Within r2SCAN meta-GGA, the (001) surface of CdGe(SO4)2 (C2/m) is found to have a surface formation energy of 0.04 J m⁻².
A15 IrMo3(110) was studied in DFT (PBEsol), where its surface formation energy equals 3.23 J m⁻².
intermetallic NbAl(110) (Cmmm, #65) was studied in r2SCAN meta-GGA, where its surface formation energy equals 2.29 J m⁻².
Within r2SCAN meta-GGA, the (130) surface of scandium nickel silicide (Sc2NiSi6) (Cmmm, #65) (no spin) is found to have a surface formation energy of 1.41 J m⁻².